Within LDA on r²SCAN+rVV10 geometries, (001)-oriented polar orthorhombic Hf0.5Zr0.5O2 (space group Pca2_1) between short-circuited titanium-terminated TiN(111) electrodes (8 cation planes (ordered alloy), rock-salt TiN under strain to fit the film, abrupt single-domain interfaces, polarization taken relative to cubic fluorite, Ru for the metal of the electrode's first plane at the top interface, polarized toward the top interface) (remark: not checked against measurements) is found to have an electric field across the film thickness (negative when opposing the polarisation) of 8.2 MV/cm.
Within RPBE on r²SCAN+rVV10 geometries, an MFM capacitor at V = 0 (film: Pca21 Hf0.5Zr0.5O2 (001), both electrodes: Mo (110)) (8 cation planes thick, ordered alloy, bcc Mo strained to fit the film, abrupt single-domain model, polarization counted from cubic fluorite, with 1 O added for each outermost cation at its top interface, polarized away from the top interface) (remark: not checked against measurements) is found to have an electric field across the film thickness (negative when opposing the polarisation) of -2.0 MV/cm.
(001)-oriented polar orthorhombic Hf0.5Zr0.5O2 (space group Pca2_1) between short-circuited tantalum-terminated TaN(111) electrodes (8 cation planes across the film, ordered alloy, misfit taken up by straining the rock-salt TaN, abrupt single-domain approximation, P measured from cubic fluorite, 1/2 H inserted per terminal cation at the top interface, downward polarization) was studied in r²SCAN+rVV10 (remark: not checked against measurements), where its electric field across the film thickness (negative when opposing the polarisation) equals 5.3 MV/cm.
Within r²SCAN+rVV10, a wurtzite Zn0.67Mg0.33O(0001) capacitor with short-circuited Pd(111) electrodes (single-domain ordered-alloy slab with 8 cation planes, minority cations forming zigzag chains, fcc palladium strained to fit the slab, atomically abrupt interfaces) (remark: not checked against measurements; sensitive to spin) is found to have an electric field across the film thickness (negative when opposing the polarisation) of 0.8 MV/cm.